Simulation summary

Cs2Cu2AuI6 in C2/m, no. 12 by r²SCAN+rVV10 -> EFG tensor eigenvalue Vzz for Cs 3.89 ×10²¹ V/m², asymmetry parameter η of the Cs EFG tensor 0.14, magnitude of CQ(Cs) 0.323 MHz, highest pure quadrupole resonance frequency of cesium 0.069 MHz, EFG tensor eigenvalue Vzz for Cu 7.05 ×10²¹ V/m², asymmetry parameter η of the Cu EFG tensor 0.29
Ca2Pd3AuSi4 in P-4m2 by r2SCAN -> EFG tensor eigenvalue Vzz for Ca -0.25 ×10²¹ V/m², asymmetry parameter η of the Ca EFG tensor 0.85, magnitude of CQ(Ca) 0.242 MHz, highest pure quadrupole resonance frequency of calcium 0.048 MHz
SrIr4Bi12 in Im-3, no. 204 by r²SCAN+rVV10 -> EFG tensor eigenvalue Vzz for Sr 0.00 ×10²¹ V/m², EFG tensor eigenvalue Vzz for Bi -29.9 ×10²¹ V/m², asymmetry parameter η of the Bi EFG tensor 0.33, magnitude of CQ(Bi) 305 MHz, highest pure quadrupole resonance frequency of bismuth 50.3 MHz
HoBi2O4Br in P4/mmm by r2SCAN -> EFG tensor eigenvalue Vzz for Bi -23.8 ×10²¹ V/m², asymmetry parameter η of the Bi EFG tensor 0.00, magnitude of CQ(Bi) 243 MHz, highest pure quadrupole resonance frequency of bismuth 40.5 MHz, EFG tensor eigenvalue Vzz for O 6.39 ×10²¹ V/m², asymmetry parameter η of the O EFG tensor 0.91
Mn17Fe12 in I-43m by r2SCAN -> EFG tensor eigenvalue Vzz for Fe -2.57 ×10²¹ V/m², asymmetry parameter η of the Fe EFG tensor 0.56
CaCuSb in P6_3/mmc, no. 194 by r2SCAN -> EFG tensor eigenvalue Vzz for Ca -0.15 ×10²¹ V/m², asymmetry parameter η of the Ca EFG tensor 0.00, magnitude of CQ(Ca) 0.148 MHz, highest pure quadrupole resonance frequency of calcium 0.032 MHz, EFG tensor eigenvalue Vzz for Cu 7.24 ×10²¹ V/m², asymmetry parameter η of the Cu EFG tensor 0.00
Ce3NiSiS7 in P6_3, no. 173 by r2SCAN -> EFG tensor eigenvalue Vzz for Ni 7.77 ×10²¹ V/m², asymmetry parameter η of the Ni EFG tensor 0.09, magnitude of CQ(Ni) 30.4 MHz, highest pure quadrupole resonance frequency of nickel 15.2 MHz, EFG tensor eigenvalue Vzz for Si -0.97 ×10²¹ V/m², asymmetry parameter η of the Si EFG tensor 0.08
ZrPd9Te2 in P4/mmm, no. 123 by r2SCAN -> EFG tensor eigenvalue Vzz for Zr 1.01 ×10²¹ V/m², asymmetry parameter η of the Zr EFG tensor 0.00, magnitude of CQ(Zr) 4.29 MHz, highest pure quadrupole resonance frequency of zirconium 1.29 MHz, EFG tensor eigenvalue Vzz for Te 1.47 ×10²¹ V/m², asymmetry parameter η of the Te EFG tensor 0.00
Ca6CuSb2 in P-62m, no. 189 by r²SCAN+rVV10 -> EFG tensor eigenvalue Vzz for Cu 4.33 ×10²¹ V/m², asymmetry parameter η of the Cu EFG tensor 0.00, magnitude of CQ(Cu) 23.0 MHz, highest pure quadrupole resonance frequency of copper 11.5 MHz, EFG tensor eigenvalue Vzz for Sb 0.01 ×10²¹ V/m²
Se2S in C2 by r²SCAN+rVV10 -> EFG tensor eigenvalue Vzz for Se -59.0 ×10²¹ V/m², asymmetry parameter η of the Se EFG tensor 0.36, EFG tensor eigenvalue Vzz for S -22.8 ×10²¹ V/m², asymmetry parameter η of the S EFG tensor 0.55, magnitude of CQ(S) 38.2 MHz, highest pure quadrupole resonance frequency of sulfur 20.0 MHz
LaNi5Si3 in Cmcm, no. 63 by r2SCAN -> EFG tensor eigenvalue Vzz for La 3.21 ×10²¹ V/m², asymmetry parameter η of the La EFG tensor 0.49, magnitude of CQ(La) 16.0 MHz, highest pure quadrupole resonance frequency of lanthanum 3.34 MHz
CoPaF6 in R-3 by r²SCAN+U -> EFG tensor eigenvalue Vzz for Co 9.37 ×10²¹ V/m², asymmetry parameter η of the Co EFG tensor 0.00, magnitude of CQ(Co) 95.1 MHz, highest pure quadrupole resonance frequency of cobalt 20.4 MHz, EFG tensor eigenvalue Vzz for F 5.89 ×10²¹ V/m², asymmetry parameter η of the F EFG tensor 0.08
Cs8AmO6 in R-3, no. 148 by r²SCAN+rVV10 -> EFG tensor eigenvalue Vzz for O 2.55 ×10²¹ V/m², asymmetry parameter η of the O EFG tensor 0.17, magnitude of CQ(O) 1.58 MHz, highest pure quadrupole resonance frequency of oxygen 0.471 MHz
Mg6InGa5 in Immm, no. 71 by r2SCAN -> EFG tensor eigenvalue Vzz for In -3.48 ×10²¹ V/m², asymmetry parameter η of the In EFG tensor 0.18, magnitude of CQ(In) 64.9 MHz, highest pure quadrupole resonance frequency of indium 10.8 MHz
Fr2CuF6 in I4/mmm, no. 139 by r2SCAN -> EFG tensor eigenvalue Vzz for Fr -0.65 ×10²¹ V/m², asymmetry parameter η of the Fr EFG tensor 0.00, EFG tensor eigenvalue Vzz for Cu 14.5 ×10²¹ V/m², asymmetry parameter η of the Cu EFG tensor 0.00, magnitude of CQ(Cu) 76.9 MHz, highest pure quadrupole resonance frequency of copper 38.4 MHz
K3Na2AlF9 in P-3m1 by r2SCAN -> EFG tensor eigenvalue Vzz for Na -0.34 ×10²¹ V/m², asymmetry parameter η of the Na EFG tensor 0.00, magnitude of CQ(Na) 0.848 MHz, highest pure quadrupole resonance frequency of sodium 0.424 MHz, EFG tensor eigenvalue Vzz for Al -0.01 ×10²¹ V/m²